Y2Se2Te [Immm] / r2SCAN+SOC / formation energy per atom -2.03 eV/atom
Ba3SiO5 [I4/mcm], Cr substituting for Si, 1 in 4 / DFT-r2SCAN / total spin moment per cell 2 Bohr magnetons / largest single-site spin moment (m_max) 1.563 Bohr magnetons